[DFT-LDA] ZrTiSi2 (P21/m), (010) surface, 5.5 Å film: E_vac − EF = 4.1 eV
[GGA-PBE] fcc Ru, (001) surface plane, 5.6 Å thin film: E_vac − EF = 4.9 eV; vs experiment: Ru (P63/mmc): work function = 5.52 eV ((001) face)
[GGA-PBEsol] Co2Pd (Immm), (001) surface, 15.8 Å film: E_vac − EF = 4.3 eV
[GGA-PBE] Ta3CrTe3Se5, sheet (remark: doubtful): E_vac − EF = 4.6 eV
[GGA-PBEsol] Sc3In2N5 (C2/m), (100) surface plane, 4.7 Å thin film: E_vac − EF = 4.0 eV
[GGA-PBEsol] FeSe, As-for-Se substitution in a sheet, 5.56% As doping (remark: doubtful): E_vac − EF = 4.4 eV
[GGA-PBEsol] PbBi (P4/mmm), (110) surface plane, 12.2 Å thin film: E_vac − EF = 4.0 eV
[GGA-PBE] Si2CGe (R3m), (11-20) surface plane, 5.2 Å thin film: E_vac − EF = 4.8 eV
[r2SCAN meta-GGA] BaPtSi3 (I4mm), (100) surface, 8.8 Å film: E_vac − EF = 3.7 eV
[r2SCAN+rVV10] CaBi2 (Cmcm), (001) surface, 9.1 Å film: E_vac − EF = 3.7 eV
[GGA-PBEsol] C49 HfSi2 (Cmcm), (001) surface, 7.3 Å film: E_vac − EF = 4.3 eV; vs experiment: HfSi2 (Cmcm): work function = 4.51 eV (298 K)
[r2SCAN meta-GGA] Ti2TaW3 (P3m1), (11-20) surface plane, 4.5 Å thin film: E_vac − EF = 4.6 eV
[DFT-LDA] WC-type MoP, (11-20) surface plane, 4.8 Å thin film: E_vac − EF = 5.0 eV
[DFT-LDA] LuB2, (11-20) film, roughly 10 Å in thickness, outermost Lu sites occupied by Sc: E_vac − EF = 3.9 eV
[DFT-LDA] Mo2ReS5Se, sheet (remark: doubtful): E_vac − EF = 4.6 eV
[GGA-PBE] D019 Mg3Sn, (0001) surface plane, 10.4 Å thin film: E_vac − EF = 3.3 eV